When the etch step (*O)3Si(NH2) + HCl(g) → (*O)3SiCl + NH3(g) (HCl replacing NH2) on α-cristobalite SiO2(101) with 4.9 single silanols per nm² (1.63 nm² cell) is calculated with transition-state theory on HSE06-D3(BJ)//r²SCAN+rVV10 (remark: r2SCAN+rVV10 missed its lab check on barriers; a higher saddle may lie on the way; the saddle covers only a later part of the step), the common logarithm of the rate in s⁻¹ per empty site for crossing the barrier from the gas at 1 Torr and 250 °C is 1.9, the common logarithm of the rate in s⁻¹ per empty site for crossing the barrier from the gas at 1 Torr and 600 °C is 2.2, the log base 10 of the per-second reaction rate constant of the adsorbed species at 25 °C is -0.5, the log base 10 of the per-second reaction rate constant of the adsorbed species at 250 °C is 5.5 and the log base 10 of the per-second reaction rate constant of the adsorbed species at 600 °C is 8.8.
We ran HSE06 on r²SCAN geometries on the recoil ejection of H2O from the surface of rearranged form of bare monoclinic HfO2(001), then modified (added HCl: 11.4 per nm²) (surface-normal impulse toward the vacuum on all of H2O, linked to the slab by 1 O–Hf bond, its O located 2.31 Å below the uppermost atom, 1.06 nm² cell at 0 K) (remark: not checked against measurements) and found that its unrelaxed removal energy of neutral H2O (all atoms fixed) is 1.66 eV.